[ωB97M-V/C-PCM//B3LYP-D4] wet-etch step in which aqueous OH⁻ breaks the Si-Ge bond of the SiGe cluster model SiH2(GeH3)-GeH3, 3 further explicit waters, etchant at 1 mol/L, associative path (remark: this method missed its lab check; the change with temperature is unreliable; ωB97M-V's barriers for Ge and SiGe are far above those from measured etch rates): log10 of the Eyring rate constant per bond (s⁻¹) at 80 °C and 1 M etchant = 4.8
[scalar-relativistic MP2] nitrogen–scandium neutral-atom pair in isolation, lowest electronic state found, relative to the separate atoms (remark: not checked against measurements; less sure, as one determinant describes the pair poorly): interatomic potential at 0.9 Å = 35.73 eV
[transition-state theory on r²SCAN+rVV10] a-TiO2 (4.1 OH/nm²) after the reaction O-H* + Ru(tmm)(CO)3 → O-Ru(CO)3(tmm·H)*, reaction Ru(CO)3(tmm·H)* + H2 → RuH(CO)3(tmm·H)* + H* (with that H on an atom that held the fragment, and then RuC7H8O3 leaves to the gas), 1.46 nm² cell, gas at 10 Pa (remark: not checked against measurements; a lower path may exist; one patch of a glass that a learned potential made): Arrhenius activation energy at 250 °C, relative to the adsorbed state = 1.21 eV, log10 of the first-order pre-exponential factor for reaction of the adsorbed species in s⁻¹ at 250 °C = 12.1, log10(k/s⁻¹) from the adsorbed state at 250 °C = 0.4, log10 of the reverse rate constant in s⁻¹ at 250 °C = -0.4, log10 of the reaction probability at 250 °C = -13.3
[harmonic transition-state theory on r²SCAN+rVV10//rev-vdW-DF2] *Al(CH3O)(CH3)2 → *Al(CH3O)(CH3) + *CH3 on the Al-terminated (110) facet of Al3Ta (remark: the same calculation in rev-vdW-DF2 missed its lab check on barriers; only an estimate, as no saddle converged): log10(kf/s⁻¹) at 200 °C = 10.9, log10(kf/s⁻¹) at 300 °C = 11.6, log10(kf/s⁻¹) at 400 °C = 12.0, log10 kb (s⁻¹ per site, unit coverages) at 300 °C = 13.1, log10 of the reactive sticking coefficient at 300 °C = 0.0
[DFT (PBEsol)] 4H-SiC(11-20) with adsorbed H covering the rest of the surface, band of the Si-H stretch of SiH3 bonded to C (the higher in wavenumber of 2 such; one mode per cell) at the reacting site after the step SiH4(g) → SiH3* + H* (at two bonded surface atoms (bare Si and bare C)), 1.1 nm² cell (remark: the product may have lower forms): average length of the stretching bonds = 1.489 angstrom
[RPBE//rev-vdW-DF2] the reaction CH3NH2* → CH3NH* + H* on Al/Ir-terminated IrAl(110): activation energy (Ea) relative to the adsorbed reactant state = 1.03 eV, TS energy vs. gas-phase reactant = 0.51 eV
[r2SCAN meta-GGA] amorphous 1:1:2 indium-gallium-zinc oxide, Zn atom (neighbours O at 1.91, 1.93, 2.02 and 2.32 Å; nearest metal Zn at 3.11 Å; 4.58 Å from the defect) at an O vacancy (charge +1; the missing O was bonded to 2 Ga and 1 Zn; nearest metals Ga at 1.6 Å, Ga at 2.0 Å, Zn at 2.3 Å, Zn at 3.5 Å and Ga at 3.6 Å) (remark: not checked against measurements; a learned potential made the glass; the isotropic part lacks core polarization; this form is never the stable one in HSE06): ⁶⁷Zn isotropic hf coupling = 8.5 MHz, ⁶⁷Zn hyperfine tensor eigenvalue closest to zero = 7.6 MHz, principal ⁶⁷Zn hyperfine coupling constant of intermediate magnitude = 8.1 MHz, largest-magnitude principal value of the ⁶⁷Zn hyperfine tensor = 9.9 MHz
[transition-state theory on rev-vdW-DF2//r²SCAN+rVV10] SiO2(101) surface in the α-cristobalite phase with a silanol number of 4.9 OH/nm² (single silanols), etch step (*O)2GeF2 + H2O(g) → (*O)GeF2(OH) + *OH (H2O breaking the Ge-O back bond; once the site has reacted with 1 HF; Ge in place of the reacting Si atom), 1.63 nm² cell (remark: r2SCAN+rVV10 missed its lab check on barriers): log10 reaction rate (s⁻¹ per free site, from gas, 1 Torr, 25 °C) = -0.4, log10 reaction rate (s⁻¹ per free site, from gas, 1 Torr, 250 °C) = 0.2, log10 reaction rate (s⁻¹ per free site, from gas, 1 Torr, 600 °C) = 0.7, log10 of the elementary-step rate constant in s⁻¹ from the adsorbed state at T = 25 °C = 4.2, log10 of the elementary-step rate constant in s⁻¹ from the adsorbed state at T = 250 °C = 7.8, log10 of the elementary-step rate constant in s⁻¹ from the adsorbed state at T = 600 °C = 9.7
[RPBE//rev-vdW-DF2] C2H5C5H4 overlayer on Co–Si-terminated CoSi(100), 1.56 nm² cell (remark: not checked against measurements; lies above a mixture of thinner and denser layers in rev-vdW-DF2): average formation energy per adsorbed species at 3.2 per square nanometre, relative to CH4 and H2 in the gas phase = 8.59 eV
[r2SCAN meta-GGA] indium zinc oxide (amorphous, 1 In per 5 Zn), O atom (bonded to 3 Zn; to 4 Zn without the defect; 1.54 Å from the defect) at interstitial H (charge +1; as a hydroxyl; nearest metals Zn at 2.4 Å, Zn at 2.4 Å, Zn at 2.4 Å, Zn at 2.5 Å and Zn at 2.5 Å) (remark: not checked against measurements; a learned potential made the glass; without the cell's charged background, about 0.2 eV higher per unit of positive charge; with the core hole its sign may differ): initial-state O 1s core-level binding energy shift relative to the O average in the defect-free film = -0.12 eV, initial-state O 1s core-level shift (CLS) from the same atom's binding energy in the pristine structure = -0.23 eV
[ωB97M-V//ωB97X-D3(BJ)] the gas-phase dissociation Al(CF3)⁻ → Al⁻ + CF3 (remark: not checked against measurements): ΔE_diss(0 K) = 3.40 eV
[HISS] O interstitial in amorphous In-Ga-Zn-O (In:Ga:Zn = 2:3:1), at a site where it rests at charge 0 as a peroxide ion, with O bonded to Ga at 1.95 Å, In at 2.11 Å, and O bonded to Ga at 2.09 Å, In at 2.17 Å, In at 2.27 Å (remark: a learned potential made the glass; not checked against measurements, and a related check on crystals missed; a single hole may be bound too weakly; one site in one model; a lower form of another sort isn't counted): (1-/0) thermodynamic transition level below the conduction band edge = 0.79 eV, (2-/1-) thermodynamic transition level below the conduction band edge = 2.41 eV, (1-/0) thermodynamic transition level above the valence band edge = 2.91 eV, (2-/1-) thermodynamic transition level above the valence band edge = 1.29 eV
[optB88-vdW//rev-vdW-DF2] Cl atom transfer from adsorbed SiCl2I2 to the Si-terminated (112) surface of tetragonal MoSi2, leaving SiClI2* (remark: the same calculation in rev-vdW-DF2 missed its lab check; an adsorbate has partly split; the path may rise further; the barrier may be far too high, as the path may not begin at the reactant's lowest pose; only an estimate, as no saddle converged): activation energy (Ea) relative to the adsorbed reactant state = 0.43 eV
[HSE06 hybrid DFT] beta-Ga2O3 in C2/m, As on O's site, on the O site with 4 Ga neighbours at a mean 2.01 Å, net spin 0 μB at charge +5 and 1 μB at charge +4 (remark: it has rearranged away from the named sites; the same atoms are lower as another defect; one charge is never the lowest (negative U); an unsure charge correction; the carrier changes its orbital on the way; the host also self-traps holes; such barriers missed their lab check, and real ones can be far lower): classical hole-capture energy barrier from the crossing of the configuration-coordinate curves, initial charge +4 = 0.04 eV
[LAK on r²SCAN geometries] amorphous InGaZnO4 (cooled at 270 K/ps), H atom (neighbours Ga at 1.56 Å (which has 3 O); nearest O at 2.76 and 2.79 Å) at an O vacancy holding one H (charge 0; as H on metal; the missing O was bonded to 1 In, 1 Ga and 2 Zn; nearest metals Ga at 1.9 Å, Zn at 2.4 Å, Zn at 2.5 Å, In at 2.9 Å and Ga at 3.4 Å) (remark: a learned potential made the glass; this form is never the stable one in HSE06): spin-up minus spin-down s-electron count in the atomic PAW sphere = 0.001 electrons
[HSE06 hybrid DFT] Cu adatom on a freestanding 2H-WS2 monolayer (remark: such values missed their lab check): (0/1+) thermodynamic transition level above the valence band edge = 1.57 eV, (0/1+) thermodynamic transition level below the conduction band edge = 0.79 eV, defect level ε(+1/0) with respect to the vacuum level = -4.54 eV, (1-/0) thermodynamic transition level above the valence band edge = 2.60 eV, (1-/0) thermodynamic transition level below the conduction band edge = -0.24 eV, defect level ε(0/-1) with respect to the vacuum level = -3.51 eV